Computed values

When rhombohedral CaPbC2O6 (R-3) is calculated with TM, the absorption edge at α = 10 μm⁻¹ is 4.382 eV, the spectral reflectance at 589 nm is 10.45 %, the index of refraction at 589 nm is 1.955, the 589 nm extinction coefficient is 0.000, the index of refraction at 193 nm is 2.164 and the 193 nm extinction coefficient is 0.879.

When chalcopyrite magnesium silicon arsenide (I-42d) (+1.5% shear deformation between [100] and [001]) is calculated with SCAN, the absorption edge at α = 10 μm⁻¹ is 2.616 eV, the spectral reflectance at 589 nm is 31.31 %, the index of refraction at 589 nm is 3.541, the 589 nm extinction coefficient is 0.012, the index of refraction at 193 nm is 1.611 and the 193 nm extinction coefficient is 2.452.

We ran HLE17 on Al5P2As3 (I-4m2) (at 1 GPa) and found that its absorption edge at α = 10 μm⁻¹ is 3.618 eV, its spectral reflectance at 589 nm is 23.43 %, its index of refraction at 589 nm is 2.877, its 589 nm extinction coefficient is 0.000, its index of refraction at 193 nm is 1.878 and its 193 nm extinction coefficient is 2.818.

We ran DFT-r2SCAN on Mg2As2O7 (C2/m) (on the lattice of Mg2Ta2O7) and found that its absorption edge at α = 10 μm⁻¹ is 4.567 eV, its spectral reflectance at 589 nm is 8.100 %, its index of refraction at 589 nm is 1.796, its 589 nm extinction coefficient is 0.000, its index of refraction at 193 nm is 1.817 and its 193 nm extinction coefficient is 0.414.